Calculated properties

silver copper gallium sulfide (AgCu₂GaS₄) (I4̄2m)
functional: r2SCAN+D3(BJ)
DOS within ~0.2 eV of EF: 0.695 states/eV per atom

ZnZr3 (Pmmn), on the lattice of MgZr3
functional: r2SCAN
DOS within ~0.2 eV of EF: 0.954 states/eV per atom

lanthanum zinc germanide (La₃Zn₂Ge) (Cmmm)
functional: HSE06
DOS within ~0.2 eV of EF: 0.689 states/eV per atom

TaMo (Imma)
functional: r2SCAN
DOS within ~0.2 eV of EF: 0.559 states/eV per atom
mean Fermi velocity ⟨vF⟩: 6.321 10⁵ m/s
polarization-averaged intraband plasma energy: 6.600 eV
bulk resistivity × MFP, directional mean: 8.647 10⁻¹⁶ Ω m²

Sr-Mg-Pd compound SrMgPd₆ (P4/mmm)
functional: SOGGA
DOS within ~0.2 eV of EF: 0.943 states/eV per atom

SnTa₂S₄Se₂ (C2/m)
functional: BEEF-vdW
DOS within ~0.2 eV of EF: 0.198 states/eV per atom

Co-Al-Ga compound Co₂AlGa₂ (P3̄m1)
functional: LDA
DOS within ~0.2 eV of EF: 0.767 states/eV per atom

tantalum silicide (Ta₂Si) (I4/mcm), +2.4% biaxial strain in the (110) plane, other dimensions held
functional: HSE06
DOS within ~0.2 eV of EF: 0.400 states/eV per atom
E_strained − E_unstrained: 29.41 meV per atom
direction-averaged in-plane stress σip (positive for tension): 11.49 GPa

Ni-Cu compound NiCu₄ (I4/m), +2.4% biaxial strain in the (001) plane
functional: AM05
DOS within ~0.2 eV of EF: 0.431 states/eV per atom
E_strained − E_unstrained: 5.389 meV per atom
direction-averaged in-plane stress σip (positive for tension): 3.020 GPa

thallium tungsten chloride (Tl₂WCl₆) (Fm3̄m)
functional: PBEsol
DOS within ~0.2 eV of EF: 1.069 states/eV per atom
Hill shear modulus: 8.86 GPa
polycrystalline Young's modulus (Hill): 23.33 GPa
second-order elastic constant C11: 28.96 GPa
second-order elastic constant C12: 17.27 GPa
second-order elastic constant C44: 11.72 GPa

calcium silver phosphide (CaAg₂P) (Cm)
functional: r2SCAN
DOS within ~0.2 eV of EF: 0.398 states/eV per atom
mean Fermi velocity ⟨vF⟩: 4.543 10⁵ m/s
polarization-averaged intraband plasma energy: 3.441 eV
bulk resistivity × MFP, directional mean: 22.07 10⁻¹⁶ Ω m²

aluminum antimonide (AlSb) (P6₃/mmc), -1% biaxial strain in the (0001) plane
functional: rMS-RPBEl
DOS within ~0.2 eV of EF: 0.363 states/eV per atom
mean Fermi velocity ⟨vF⟩: 7.780 10⁵ m/s
direction-averaged in-plane stress σip (positive for tension): -0.648 GPa